formula & symmetry & functional & charge gap of the paramagnetic DMFT solution [eV] & ratio of the DMFT effective mass to the band mass & largest DMFT instantaneous on-site magnetic moment (z component) [μB] & largest persistent on-site moment along one axis in the paramagnetic DMFT solution [μB] \\
\hline
ThNiSi3 & Cmmm & r2SCAN+DMFT at 600 K with a fixed double counting, paramagnetic & 0.0 & 1.03 & 0.96 & 0.00 \\